YB2C2 (P4/mbm, #127), Vac_{B}^×, 40-atom cell, from the pure elements by rev-vdW-DF2 (remark: doubtful: it includes the strain energy of another functional's geometry) → E_f 2.89 eV
Pt10HgPbSi2 (Pmmm, #47), Vac_{Si}^×, 28-atom cell, from the pure elements by DFT-LDA (remark: doubtful: it includes the strain energy of another functional's geometry) → E_f 4.77 eV
Si2CGe (R3m, #160), Vac_{C}^×, 28-atom cell, from the pure elements by DFT-LDA → E_f -1.48 eV
tetragonal perovskite BaTiO3, Vac_{Ba}^×, under -1% of biaxial strain in the (001) plane, 40-atom cell, from the pure elements by PET-OMat-S (machine-learned potential) → E_f 7.72 eV
ordered GaTe0.75Se0.25 (P3m1, #156), Vac_{Ga}^× (site 2 of 4), 32-atom cell, from the pure elements by vdW-DF (remark: doubtful: it includes the strain energy of another functional's geometry) → E_f 1.60 eV
ordered In0.5Ga0.25Al0.25As (R3m, #160), As_{In}^× (site 1 of 2), 32-atom cell, from the pure elements by GGA-PBEsol (remark: doubtful) → E_f 1.54 eV
ordered MoS0.5Se0.75Te0.75 (P3m1, #156), Vac_{Te}^× (site 1 of 3), 36-atom cell, from the pure elements by r2SCAN+rVV10 → E_f 2.01 eV
NbP2 (C2/m, #12), Vac_{P}^× (4-fold site), 36-atom cell, P-rich by GGA-PBE (remark: doubtful: it includes the strain energy of another functional's geometry) → E_f 2.81 eV
β-tin-type InSb, Sb_{In}^×, 32-atom cell, Sb-rich by PET-OMat-S (machine-learned potential) → E_f 0.40 eV
In2GaSb3 (P3m1, #156), In_{Sb}^× (next to 4 In), 24-atom cell, from the pure elements by r²SCAN → E_f 1.41 eV
Cd4SSe3 (Cm), neutral Cd vacancy (site 1 of 4), 32-atom cell, from the pure elements by r²SCAN (remark: doubtful: it includes the strain energy of another functional's geometry) → E_f 3.82 eV
TiSiO4 (F-43m, #216), Vac_{Si}^×, 24-atom cell, from the pure elements by SevenNet-l3i5 (machine-learned potential) → E_f 15.44 eV
TaW2N3 (P-6m2, #187), N_{i}^×, 24-atom cell, from the pure elements by r²SCAN (remark: doubtful: it includes the strain energy of another functional's geometry) → E_f 3.08 eV
Ti2CN (Pmmn), neutral N-on-C antisite, 32-atom cell, from the pure elements by PET-OMAD-S (machine-learned potential) → E_f -2.02 eV
B2 AuZn, Vac_{Au}^×, 32-atom cell, Au-rich by MACE-MPA-0 (machine-learned potential) → E_f 0.43 eV
Mg2GeO4 (P-3m1), neutral Li interstitial, 28-atom cell, from the pure elements by MACE-MPA-0 (machine-learned potential) → E_f -1.11 eV
6H-Ba3CaRu2O9, Vac_{Ba}^× (site 1 of 2), 30-atom cell, from the pure elements by AM05 (remark: doubtful: it includes the strain energy of another functional's geometry) → E_f 7.14 eV
fcc Cu, C_{i}^×, 27-atom cell, from the pure elements by DFT-LDA (remark: doubtful: it includes the strain energy of another functional's geometry) → E_f 2.40 eV
AuSn2 (Fm-3m), neutral Au vacancy, 24-atom cell, Sn-rich by GGA-PBEsol → E_f 0.26 eV
YSc4N5 (C2/m), neutral Sc vacancy (site 2 of 2), 30-atom cell, from the pure elements by GGA-PBEsol → E_f 9.59 eV
GaAl2PAs2 (P3m1, #156), Vac_{As}^× (next to 1 Al and 3 Ga), 24-atom cell, from the pure elements by GGA-PBE (remark: doubtful) → E_f 3.03 eV
Cd2Al3CrS8 (R-3m), neutral N interstitial, 28-atom cell, from the pure elements by GGA-PBE → E_f 2.45 eV
Ga2O3 (P-1, #2), H_{i}^×, 30-atom cell, Ga-rich by PET-OMat-S (machine-learned potential) → E_f 0.70 eV
SiGe (Cm), neutral Ge vacancy (site 4 of 6), 36-atom cell, Ge-rich by GGA-PBEsol (remark: doubtful: it includes the strain energy of another functional's geometry) → E_f 3.23 eV
HfSnSe2Te2 (Pm, #6), Vac_{Se}^× (next to 1 Hf and 2 Sn), 24-atom cell, from the pure elements by rev-vdW-DF2 (remark: doubtful: it includes the strain energy of another functional's geometry) → E_f 1.20 eV
Mg5ZnO6 (Cmmm, #65), Zn_{Mg}^× (site 2 of 3), 24-atom cell, from the pure elements by PBE+D4 (remark: doubtful: it includes the strain energy of another functional's geometry) → E_f 2.57 eV
MnAu2Al (Fm-3m, #225), Vac_{Mn}^×, 32-atom cell, from the pure elements by GGA-PBE → E_f 0.19 eV
CsKO (F-43m, #216), K_{Cs}^×, 48-atom cell, from the pure elements by DFT-LDA → E_f -0.19 eV
ordered Ge0.375Si0.625 (P3m1, #156), Vac_{Ge}^× (site 3 of 3), 32-atom cell, Ge-rich by revTPSS (remark: doubtful: it includes the strain energy of another functional's geometry) → E_f 2.92 eV
ordered W0.25Mo0.75N (P-3m1, #164), Vac_{Mo}^× (site 1 of 2), 32-atom cell, from the pure elements by PET-OMAD-S (machine-learned potential) → E_f 0.33 eV
GeAlAsSe (P4/mmm, #123), As_{Se}^×, 32-atom cell, from the pure elements by GGA-PBE → E_f 0.63 eV
La5YO9 (Cm, #8), Vac_{O}^× (site 4 of 9), 45-atom cell, from the pure elements by SevenNet-l3i5 (machine-learned potential) → E_f 6.02 eV